First-principles data

| compound | space group | functional | remark | mean electron mass [electron masses] |
|---|---|---|---|---|
| ZnSnS3 | R-3 | DFT (LDA) | - | 0.13 |
| Fr2NaGaCl6 | Fm-3m, cubic | DFT (PBEsol) | - | 0.43 |
| LiTaOsGe | F-43m, cubic | MS0 | - | 0.35 |
| bismuth antimonate | I41/a, tetragonal | DFT (r2SCAN) | - | 0.72 |
| Cs2RbGaF6 | C2/m, monoclinic | DFT (PBEsol) | - | 0.45 |
| ordered Ba0.5Sr0.5Al2S2Se2 | C222, orthorhombic | rMGGAC | doubtful | 0.72 |
| Lu2WO6 | I-42m, tetragonal | rev-vdW-DF2+U | - | 2.45 |
| PbFCl-type lanthanum fluoride selenide | P4/nmm, tetragonal | SOGGA | - | 0.41 |